{"formula": "Al2Ti3Si2O13", "sg": "P31m", "xc": "DFT (r2SCAN)", "hydrostatic piezoelectric charge coefficient [pC/N]": 2.0, "lowest principal piezoelectric d coefficient (E ∥ polar axis) [pC/N]": 0.2, "largest shear piezoelectric strain constant [pC/N]": 11.8, "maximum thickness-shear mode (TSM) coupling k² [%]": 4.3}
{"formula": "Ba2WO5", "sg": "P4mm", "xc": "DFT (r2SCAN)", "hydrostatic piezoelectric charge coefficient [pC/N]": 34.0, "lowest principal piezoelectric d coefficient (E ∥ polar axis) [pC/N]": 3.7, "largest shear piezoelectric strain constant [pC/N]": 39.0, "maximum thickness-shear mode (TSM) coupling k² [%]": 15.1}
{"formula": "SmN", "sg": "P6_3mc", "xc": "DFT (r2SCAN)", "hydrostatic piezoelectric charge coefficient [pC/N]": 13.1, "lowest principal piezoelectric d coefficient (E ∥ polar axis) [pC/N]": -23.5, "largest shear piezoelectric strain constant [pC/N]": 64.5, "maximum thickness-shear mode (TSM) coupling k² [%]": 37.3}
{"formula": "Na2W2O7", "sg": "Ima2", "xc": "DFT (r2SCAN)", "hydrostatic piezoelectric charge coefficient [pC/N]": 8.6, "lowest principal piezoelectric d coefficient (E ∥ polar axis) [pC/N]": -11.7, "largest shear piezoelectric strain constant [pC/N]": 95.8, "maximum thickness-shear mode (TSM) coupling k² [%]": 52.3}